Simulation summary

Compound; Symmetry; Method; Remark; Electron effective mass m* [m₀]
Sn₄Si₃Ge₃; Cm; AK13; doubtful; 0.05